Q: What does r2SCAN give for an O atom (bonded to 2 Ga and 1 Zn; 2.78 Å from the defect) at interstitial H (charge -1; as a hydroxyl; nearest metals Zn at 2.5 Å, In at 2.7 Å, Zn at 2.7 Å, Ga at 3.0 Å and Zn at 3.2 Å) in amorphous InGaZnO4 of low density (5.24 g/cm³) (remark: not checked against measurements; a learned potential made the glass; metals trap two of the electrons, and in HSE06 such forms are almost never as stable as charge +1; includes a lasting rearrangement of the glass; without the cell's charged background, about 0.2 eV higher per unit of positive charge; with the core hole its sign may differ)?
A: The initial-state O 1s core-level binding energy shift relative to the O average in the defect-free film is 0.09 eV and the initial-state chemical shift of the O 1s XPS binding energy from the same atom's defect-free value is 0.04 eV.